1. otherwise H-covered Si(001)-2×1, with one C atom in the nearest like top site that isn't bonded to the site, reaction Ge2H6(g) → GeH3* + GeH3* (dissociative adsorption) at the two atoms of one dimer (bare Si and bare Si), 2.36 nm² cell: rev-vdW-DF2//r²SCAN+rVV10 (remark: r2SCAN+rVV10 missed its lab check on barriers; a lower path may exist) transition-state energy relative to the adsorbed state 0.45 eV, relative energy of the transition state (zero = separated reactants) 0.00 eV, maximum uphill energy along the reaction pathway, from any state to any later one 0.45 eV
2. germanium (100) surface, 2×1 dimer reconstruction, with one hydrogen atom on each dimer atom, reaction BuSH → SBu* + H* (by S-H scission; BuSH = butanethiol), A = 1.28 nm² per cell: r²SCAN+rVV10 (remark: this method missed its lab check on barriers) ΔE‡ (from the adsorbed state) 1.34 eV, ΔE_TS (vs. separated reactants) 0.95 eV
3. a-Si₃N₄ with 4.3 NH₂/nm² and 4.3 NH/nm², reaction N-H* + Hf(OiPr)4 → N-Hf(OiPr)3* + iPrOH (Hf(OiPr)4 = tetraisopropoxohafnium) at a full inhibitor layer of acetic acid (bound by AcOH + NH2* → C2H3O2* + NH3; 4.3 per nm²), A = 1.16 nm² per cell: rev-vdW-DF2//r²SCAN+rVV10 (remark: not checked against measurements; crowded by its periodic images; its edge-sharing tetrahedra may be unusually reactive; one patch of a glass that a learned potential made; the slab has a lower form) ΔE‡ (from the adsorbed state) 1.73 eV
4. uncovered Mo(110) surface, reaction AlHMe2 → AlMe2* + H* (dissociative adsorption), A = 1.12 nm² per surface cell: RPBE//r²SCAN+rVV10 (remark: r2SCAN+rVV10 missed its lab check on barriers; a barrierless path may exist) transition-state energy relative to the adsorbed state 0.07 eV, relative energy of the transition state (zero = separated reactants) -1.65 eV, E_a,rev 0.10 eV
5. OH-terminated α-cristobalite SiO₂(101) with 4.9 OH nm⁻² as single silanols, reaction O-SiI3* + H → O-SiI2* + HI (ligand's removal by a hydrogen atom; following O-H* + SiI4 → O-SiI3* + HI; the grafted Si is bonded to one O of the surface), in-plane supercell area of 1.63 nm²: r²SCAN+rVV10 (remark: not checked against measurements; no saddle was found) activation barrier (from the start of the path) 0.00 eV, largest energy rise from any state to any later state along the reaction coordinate, including product desorption 0.37 eV
6. otherwise hydrogen-terminated diamond(111), reaction C2H2(g) → C2H2* (addition to dangling bonds; one C atom bonds to the bare site) at a bare C atom, with an H-terminated C neighbour, 0.88 nm² supercell: RPBE//r²SCAN+rVV10 (remark: r2SCAN+rVV10 missed its lab check on barriers) transition-state energy relative to the adsorbed state 0.56 eV, relative energy of the transition state (zero = separated reactants) 0.59 eV, E_a,rev 0.80 eV, maximum uphill energy along the reaction pathway, from any state to any later one 0.59 eV
7. otherwise H-covered Si(110), reaction NH3(g) → NH2* + H* (dissociative adsorption) at two bonded surface atoms (bare Si and bare Si), 1.25 nm² cell: rev-vdW-DF2//r²SCAN+rVV10 (remark: r2SCAN+rVV10 missed its lab check on barriers) transition-state energy relative to the adsorbed state 1.01 eV, relative energy of the transition state (zero = separated reactants) -0.42 eV, E_a,rev 1.83 eV
8. bare Pt(111), reaction Mo(MeCp)(CO)2(NO) → Mo(MeCp)(CO)(NO)* + CO* (Mo(MeCp)(CO)2(NO) = dicarbonyl(methylcyclopentadienyl)(nitrosyl)molybdenum), 1.07 nm² cell: rev-vdW-DF2//r²SCAN+rVV10 (remark: r2SCAN+rVV10 missed its lab check on barriers; a lower path may exist; its electronic state is in doubt) ΔE‡ (from the adsorbed state) 0.23 eV, ΔE_TS (vs. separated reactants) -2.48 eV
9. clean (0001) surface of ruthenium, reaction BuNH2 → C4H10N* + H* (by N-H scission; BuNH2 = butylamine), A = 1.01 nm² per cell: optB88-vdW//r²SCAN+rVV10 (remark: r2SCAN+rVV10 missed its lab check on barriers) ΔE‡ (from the adsorbed state) 1.24 eV, ΔE_TS (vs. separated reactants) -0.41 eV
10. InP(110) (clean surface), reaction Ga(CH3)3(g) → Ga(CH3)2* + CH3* (dissociative adsorption; Ga(CH3)2 goes to the P atom and CH3 to the In atom) at two bonded surface atoms (bare In and bare P), in-plane supercell area of 1.47 nm²: rev-vdW-DF2//r²SCAN+rVV10 (remark: r2SCAN+rVV10 missed its lab check on barriers) transition-state energy above the adsorbed reactants 0.38 eV, transition state energy E_TS referenced to the non-interacting reactants -0.65 eV, E_a,rev 0.45 eV
11. clean Si(001)-2x1, reaction SiH3CH3(g) → SiH2CH3* + H* (dissociative adsorption; SiH2CH3 goes to the Ge atom and H to the Si atom) at the two atoms of one dimer (bare Si and bare Ge), A = 2.36 nm² per surface cell: RPBE//r²SCAN+rVV10 (remark: r2SCAN+rVV10 missed its lab check on barriers) transition-state energy relative to the adsorbed state 0.36 eV, relative energy of the transition state (zero = separated reactants) 0.40 eV, E_a,rev 1.68 eV, maximum uphill energy along the reaction pathway, from any state to any later one 0.40 eV
12. clean Ge0.875Sn0.125(001)-2×1, strained to the lattice of Ge (−1.9%), reaction SiH4(g) → SiH3* + H* (dissociative adsorption) at the two atoms of one dimer (bare Ge and bare Ge), 2.56 nm² cell: r²SCAN+rVV10 (remark: this method missed its lab check on barriers; one random arrangement of the alloy) transition-state energy relative to the adsorbed state 0.56 eV, relative energy of the transition state (zero = separated reactants) 0.20 eV, E_a,rev 1.72 eV, maximum uphill energy along the reaction pathway, from any state to any later one 0.56 eV
13. adsorbate-free AlN(10-10), etch step *NH + HCl(g) → Cl (on 1 Al) + *NH-H (HCl splitting its H-Cl bond; once the site has reacted with 1 HCl), simulation cell of 0.93 nm²: r²SCAN+rVV10 (remark: not checked against measurements) intrinsic activation barrier (referenced to the adsorbed reactants) 0.23 eV, transition state energy E_TS referenced to the free reactants -0.38 eV, E_a,rev 1.94 eV
14. clean (100) surface of TiN, reaction [C6H6N]* + RuCp2 → C5H5* + [C6H6N]Ru(C5H5) (RuCp2 = bis(cyclopentadienyl)ruthenium) at a full inhibitor layer of aniline (bound by aniline → C6H6N* + ½ H2; 4.5 per nm²), A = 1.78 nm² per cell: optB88-vdW//r²SCAN+rVV10 (remark: not checked against measurements; from a constrained structure, not a true saddle; its electronic state is in doubt) ΔE‡ (from the adsorbed state) 4.99 eV
15. rutile TiO₂(110) after surface fluorination to a terminal F coverage of 5.2/nm² and a bridging F coverage of 5.2/nm², etch step *TiF2 + HCl(g) → *TiF2-Cl + H (on 1 O) (HCl splitting its H-Cl bond), initial-state bond distances from one Ti at the site: 1.86, 1.90, 1.90 and 2.02 Å to O, 1.97 and 1.97 Å to F, surface cell of 1.15 nm²: RPBE//r²SCAN+rVV10 (remark: not checked against measurements; a lower path may exist; a surface atom is also pulled from its site; sensitive to the slab's thickness; the surface is metastable, as it has a lower form) ΔE‡ relative to the adsorbed state 1.88 eV, apparent activation barrier relative to the separated reactants 1.94 eV, reverse reaction barrier 0.93 eV, effective activation energy E_a,eff (largest uphill climb from any state to a later one) 1.94 eV
16. pristine tetragonal SrTiO₃(001) with TiO₂ termination, etch step *OH + *OH → *O + H2O(g) (H2O forming from OH and a neighbouring OH; once the site has reacted with 2 HF), surface area of 1.21 nm² per cell: ωB97M-V//r²SCAN+rVV10 (remark: not checked against measurements; the initial surface may have a lower form) activation energy 1.02 eV, backward barrier from the adsorbed product state 0.17 eV, maximum energy climb along the path through desorption, from any state to a later one 1.38 eV
17. otherwise clean GaAs(111)A-2×2, reaction AsH3(g) + CH3* → AsH2* + CH4(g) (exchange with a surface group; the molecule's H atom bonds to the surface group's C atom, and the rest of the molecule stays on the surface) at a surface Ga atom, with an H-terminated As neighbour, 1.66 nm² supercell: ωB97M-V//r²SCAN+rVV10 (remark: not checked against measurements) transition-state energy relative to the adsorbed state 1.25 eV, relative energy of the transition state (zero = separated reactants) 0.74 eV, backward barrier from the adsorbed products 1.84 eV
18. a-HfO₂ with a surface OH coverage of 6.7 per nm², reaction O-[C6H11]* + MoCl5 → O-MoCl4* + [C6H11]Cl at a full inhibitor layer of 3-hexyne (bound by hexyne + H* → C6H11*; 2.5 per nm²), A = 1.19 nm² per cell: rev-vdW-DF2//r²SCAN+rVV10 (remark: not checked against measurements; an unconfirmed saddle; one patch of a glass that a learned potential made; the adsorbed precursor is ionized, so this holds only at about one per cell) ΔE‡ (from the adsorbed state) 1.35 eV
19. Rh(111) with 4.0 F/nm² on the terrace, etch step *RhF + *F → RhF2(g) (the Rh is an adatom, and takes F from the terrace), surface area of 0.99 nm² per cell: rev-vdW-DF2//r²SCAN+rVV10 (remark: not checked against measurements; its electronic state is in doubt; r2SCAN+rVV10's magnetism here may be an artefact; the saddle may be that of another motion) activation energy 0.19 eV, backward barrier from the adsorbed product state 0.50 eV
20. Hf₂Si₂O₅N₂ glass, reaction Si-O + H2O → Si-OH + H-O of one molecule with one Si-O bond, on average for 3 bonds taken as representative: rev-vdW-DF2 on r²SCAN+rVV10 geometries (remark: barely checked against measurements; a learned potential made the glass; probably about 0.2 eV too low, to judge by coupled cluster on molecules; the search is unsure in glasses with a metal; at some sites the attacked bond doesn't fully break; a higher saddle may lie on the way; includes the molecule's move from another atom, where it may react more easily; at some sites a higher saddle may lie on the way) activation energy relative to the molecule's lowest-energy state next to the bond 1.98 eV
21. clean Si₀.₇₅Ge₀.₂₅(001)-(2×1) surface of a layer commensurate with the silicon lattice (−1.0% in-plane strain), reaction BH3(g) → BH2* + H* (dissociative adsorption; BH2 goes to the Ge atom and H to the Si atom) at the two atoms of one dimer (bare Si and bare Ge), A = 2.36 nm² per surface cell: HSE06-D3(BJ)//r²SCAN+rVV10 (remark: r2SCAN+rVV10 missed its lab check on barriers; one random arrangement of the alloy) transition-state energy relative to the adsorbed state 0.14 eV, relative energy of the transition state (zero = separated reactants) -1.66 eV
22. amorphous InGaZnO4 with 6.9 OH per nm², reaction O-SiH2(NEt2)* + H2O → O-SiH2(OH)* + HNEt2 (co-reactant's ligand exchange; following O-H* + SiH2(NEt2)2 → O-SiH2(NEt2)* + HNEt2; the grafted Si is bonded to one O of the surface), 1.16 nm² cell: r²SCAN+rVV10 (remark: this method missed its lab check on barriers; a lower path may exist; one patch of a glass that a learned potential made) transition-state energy relative to the adsorbed state 0.73 eV, relative energy of the transition state (zero = separated reactants) -0.11 eV, backward barrier from the adsorbed products 1.00 eV, overall barrier height, largest energy difference between any state and a later, higher one, counting desorption 0.76 eV
23. clean GaN(10-10), with one Al atom in the nearest like top site that isn't bonded to the site, reaction NH3(g) → NH2* + H* (dissociative adsorption; NH2 goes to the Ga atom and H to the N atom) at two bonded surface atoms (bare Ga and bare N), 1.32 nm² cell: RPBE//r²SCAN+rVV10 (remark: r2SCAN+rVV10 missed its lab check on barriers; a higher saddle may lie on the way; the adsorbed state is at another site) transition-state energy relative to the adsorbed state 1.18 eV
24. clean (10-10) face of GaN, reaction Be (adatom) + Ga (top layer) → Be (top layer) + Ga (adatom) (an adatom's exchange into the top layer), A = 1.32 nm² per surface cell: r²SCAN+rVV10 (remark: not checked against measurements) activation energy 0.47 eV, E_a,rev 2.33 eV